First-principles data

When a 2D sheet of MnCrO4 is calculated with DFT-PBEsol (remark: doubtful), the largest local spin magnetic moment μ_spin is 2.821 μB.
When Fe2Co2PtNi3 in P4mm is calculated with DFT-PBE, the volume per atom is 11.8 Å3/atom.